First-principles data

r2SCAN+rVV10 run on clean anatase TiO2(101), O atom (bonded to O, and to Ti of the surface) of intact adsorbed O3, 0.86 nm⁻² coverage finished: bonded O–O distance = 1.29 Å, O–Ti bond length to the surface = 2.33 Å, height above the topmost non-hydrogen atom of the adsorbate-free surface = 1.4 Å
DFT (r2SCAN) run on Si-substituted InAlP2 (P-4m2, 12.5% of the Al sublattice, dopant concentration 1.4×10²¹ cm⁻³), non-SOC calculation, ordered alloy host at its undoped r2SCAN lattice constants, periodic neutral impurity array (remark: not checked against measurements; the Fermi level is uncertain; the sampled k-points may miss some valleys) finished: EF − EC = 0.311 eV
DD-PBE0 on HSE06 geometries run on wurtzite gallium(III) nitride, scandium at the gallium position neighboring a vacancy on the nitrogen sublattice, charge -1, spin 1, about Cs symmetry, nucleus: Ga with 4 N at 1.94 to 1.95 Å, 5.08 Å from the atom with the most spin (remark: the ground state is unsure) finished: ∫(ρ↑ − ρ↓) dV over the atom's Voronoi cell = 0.013 electrons
rev-vdW-DF2 run on Si/Ti-terminated TiSi(210) with one outermost Si atom replaced by P, setting with a > c > b finished: height of the phosphorus atom over the uppermost atoms of the pristine surface = -0.10 Å, off-center displacement of P = 0.10 Å, d_min(P–Si) = 2.39 Å, d_min(P–Ti) = 2.49 Å, atoms-in-molecules (AIM) charge of phosphorus = -1.42 e, greatest distance moved by a host atom = 0.05 Å
transition-state theory with Eckart tunneling on ωB97M-V//ωB97X-D3(BJ) run on gas-phase protolytic ligand exchange between InF3 and CH3C(O)OH forming In(CH3C(O)O)F2 and HF (remark: this method missed its lab check on rates; in ωB97M-V at 300 °C it's limited by collisions, so only an upper bound; overstated, as the saddle lies below the reactants) finished: base-10 logarithm of the high-pressure-limit probability of reaction per collision at 100 °C = 0.0, base-10 logarithm of the high-pressure-limit probability of reaction per collision at 200 °C = 0.0, base-10 logarithm of the high-pressure-limit probability of reaction per collision at 300 °C = 0.0, base-10 logarithm of the high-pressure-limit probability of reaction per collision at 400 °C = 0.0
DFT-PBEsol run on grain boundary diffusion of Co along the Σ5 (310)[001] symmetric tilt grain boundary in fcc Rh (remark: the same calculation in r2SCAN missed its lab check) finished: Co_Rh–V_Rh pair migration barrier along [001] = 0.97 eV, Co_Rh–V_Rh pair migration barrier along [1-30] = 1.11 eV
PBEsol ΔSCF on r2SCAN+rVV10 geometries run on pristine aluminum (111) substrate, N atom (bonded to 2 H and N, and to Al of the surface) of intact adsorbed N2H4, 0.91 nm⁻² coverage (remark: its lab check passed, but had no case like this) finished: N 1s binding energy (referenced to the Fermi level, calibrated to one measured line) = 401.19 eV
r2SCAN on r2SCAN+rVV10 geometries run on hydroxylated monoclinic HfO2(001), with 7.6 bridging OH per nm², surface O atom (bonded to O and 3 Hf; 3.4 Å below the adsorbate-free surface's top heavy atom) beside reacted F2 (split into 2 × F (on Hf)), coverage 0.95 per nm² (remark: other products may be lower; less sure, as electrons probably drifted into a level that the hole pulls down) finished: final-state partial charge on O from Bader analysis, including the charge of the core hole = -0.47 e